DFT results

r2SCAN on r2SCAN+rVV10 geometries predicts that a free-standing (011) film of 8 cation layers cut from polar orthorhombic (Pca21) ZrO2 (polar axis c, 1×2 cell, with 3 × (OH⁻ added on the positive face and H⁺ added on the negative face) per 76 Å² cell) (remark: not checked against measurements; includes the effect of the field from its faces' net charge; it may have no barrier to the lower form; rough, as the bare film leaves this phase; only metastable) has an energy change from the bare film (per pair of charges put on the faces, taking up H2O, negative if favorable) of -1.151 eV. optB88-vdW//r2SCAN+rVV10 gives the reaction Mo(MeCp)(CO)2(NO) → Mo(MeCp)(CO)(NO)* + CO (Mo(MeCp)(CO)2(NO) = dicarbonyl(methylcyclopentadienyl)(nitrosyl)molybdenum) on Si(100)-(2×1), with one H on each dimer atom (1.18 nm² cell) (remark: r2SCAN+rVV10 missed its lab check on barriers) an activation barrier (from the adsorbed state) of 1.52 eV and a transition-state energy (relative to the separated reactants) of 0.79 eV. B2GP-PLYP-D3(BJ)//ωB97X-D3(BJ) gives the gas-phase dissociative electron attachment e⁻ + GeCl4(NMe3) → GeCl3(NMe3) + Cl⁻ (remark: not checked against measurements) a thermochemical threshold energy at 0 K of -0.27 eV. rev-vdW-DF2//r2SCAN+rVV10 predicts that the reaction Ru(dmbd)(CO)3 → C9H9O3Ru* + H* (dissociative adsorption; dmbd = 2,3-dimethylbutadiene) on Ru(0001) clean surface (1.01 nm² cell) (remark: not checked against measurements) has an adsorption energy before reaction (negative if bound) of -3.37 eV. LDA predicts that t-phase HfO₂ (space group P42/nmc) with 12.5 cation% Ce (clamped to the polar phase's (111) plane at +2% biaxial strain, in its own lowest orientation, one quasi-random Hf28Ce4O64 cell) (remark: not checked against measurements; the tetragonal cell is distorted, and is tetragonal only on average) has a shortest edge of the pseudocubic cell of 5.081 Å, a middle edge of the pseudocubic cell of 5.109 Å and a longest edge of the pseudocubic cell of 5.182 Å. scalar-relativistic CCSD(T) gives an isolated pair of neutral Kr and Hf atoms (lowest electronic state found, relative to the separate atoms) (remark: not checked against measurements) an interaction energy (0.6 Å apart) of 1607.7 eV, an interaction energy (0.7 Å apart) of 898.6 eV, an interaction energy (0.8 Å apart) of 538.2 eV, an interaction energy (0.9 Å apart) of 336.7 eV and an interaction energy (1 Å apart) of 216.3 eV. CCSD(T)//ωB97X-D3(BJ) gives the gas-phase dissociative electron attachment e⁻ + InMe2(OMe) → InMe(OMe) + CH3⁻ (remark: not checked against measurements) a thermochemical threshold energy at 0 K of 2.60 eV. DD-RSH-CAM gives interstitial Mg in ScAl7N8 in Cm (an ordered alloy) (remark: a lower state may be missing; the carriers may be the host's own; this method missed its lab check) a transition level above valence band (+2/+1) of 5.21 eV and a transition level below conduction band (+2/+1) of 0.81 eV. r2SCAN-D4//ωB97X-D3(BJ) gives gaseous AlF3(PMe3) (name: trifluoro(trimethylphosphine)aluminium) (remark: not checked against measurements) a vertical ionization energy of 10.15 eV and an adiabatic ionization energy (the cation is in loosely held pieces) of 8.86 eV. LC-ωPBE-D3(BJ)/SMD//B3LYP-D4 gives the aqueous cleavage of the Si-O bond of Si(CH3)3-OSi(OH)3 (a cluster model of a silylated oxide or low-k film) by H2SO4 (3 further explicit waters, etchant at 1 mol/L, its parts already together, direct path with no adduct) (remark: this method missed its lab check) a Gibbs energy barrier at 25 °C (largest rise from the reactants or any minimum reached first) of 101.6 kJ/mol and a log10 of the Eyring rate per bond in s⁻¹ (25 °C, 1 mol/L of preassociated etchant) of -5.0. r2SCAN+rVV10 predicts that the band of the skeletal bend at N bonded to two C and Hf (mixed with the skeletal bend at Hf bonded to three N and O; rock of CH3 bonded to C; 2 modes per cell) at the reacting site after the step O-H* + Hf(NEtMe)4 → O-Hf(NEtMe)3* + HNEtMe on Ge(100)-(2×1) surface made up of H–Ge–Ge–OH dimers with all OH groups on one side of the row (1.3 nm² cell) (remark: the product may have lower forms) has a harmonic wavenumber of the band's lowest mode of 423 cm-1 and a harmonic wavenumber of the band's highest mode of 449 cm-1. ωB97X-D3(BJ) gives gaseous AlH3(OH2) (name: aquatrihydridoaluminium) a zero-point energy of 1.231 eV, a lowest harmonic wavenumber of 84 cm-1 and a highest harmonic wavenumber of 3909 cm-1.